DFT results

r²SCAN+U gives AgCuMn2Cr2O8 [Imm2] a bulk modulus of 170 GPa.
DD-r²SCANH with spin-orbit coupling gives SrO [P4/nmm] an excess of the least direct gap over the band gap by DD-r2SCANH of 0.07 eV.
r²SCAN+U gives Fe2O3 [Cmc21] a largest altermagnetic splitting of 0.17 eV, a mean altermagnetic splitting of 0.024 eV and a lead of the best altermagnetic order over the best other of 4.6 meV per magnetic atom.
r2SCAN meta-GGA predicts that Ru2SiO6 [R-3] has a largest atomic moment of 1.18 μB, a magnetisation of 0.00 T and a lead of parallel spins over the best other order of -5 meV per magnetic atom.
r²SCAN+rVV10 predicts that Mg5P3(10-17) surface [R-3m] has a surface energy of 0.49 J/m².
r2SCAN meta-GGA predicts that CaSc2S4 [Cmcm] has a formation energy of -2.27 eV per atom.
r2SCAN meta-GGA gives Zn3PtO5 [Pmn2_1] a volume of 11.3 Å³ per atom.
HSE06 with spin-orbit coupling predicts that ordered WGe0.5Si1.5 [Pmma] has a band gap by HSE06 with spin-orbit coupling of 0.00 eV.
r²SCAN+rVV10 gives BiAuHfTe4 [P6_3mc] a net magnetic moment of 0.00 μB per atom.
r²SCAN+rVV10 gives Sr2VO4F [P21/c] a density of 4.36 g/cm³, an energy above competing phases of 12 meV/atom and a cohesive energy of 6.02 eV/atom.
r²SCAN+rVV10 predicts that Si3PF [Cmc2_1] has a formation energy of -0.82 eV per atom.
r2SCAN meta-GGA predicts that CaMnZnP2(11-1) surface [P2/m] has a surface energy of 0.66 J/m².
r2SCAN meta-GGA predicts that Ir3Cu5 [P4/nmm] has a volume of 12.6 Å³ per atom.
r²SCAN+rVV10 predicts that the (001) surface of CsBa3PbBi [Pmc21] (remark: may be polar) has a surface energy of 0.47 J/m².
r2SCAN meta-GGA predicts that ScOsO4 [I4_1md] has a largest altermagnetic splitting of 0.63 eV and a mean altermagnetic splitting of 0.144 eV.
r²SCAN+rVV10 predicts that GeIr2O7 [Pnna] has a largest atomic moment of 0.30 μB, a magnetisation of 0.00 T, a size of the spin polarisation at Fermi level of 0.00 % and a lead of parallel spins over the best other order of -16 meV per magnetic atom.